First-principles data

optB88-vdW on rev-vdW-DF2 geometries predicts that an ordered monolayer of the amine C8H19N (R-NH2 → RNH2*, R = octyl) on bare (1̄11) surface of the monoclinic polymorph of ZrO₂ (Γ = 2.25 molecules nm⁻², 1/cell) (remark: not checked against measurements) has a SAM formation energy per molecule vs the unfunctionalized surface and gas-phase precursor (negative if exothermic) of -2.26 eV.